Calculated properties

According to r²SCAN, for its lowest face, CaGe2O5 (space group P-1) has a surface energy of 0.68 J m-2 and an ionisation potential (IP) of the facet of 6.89 eV.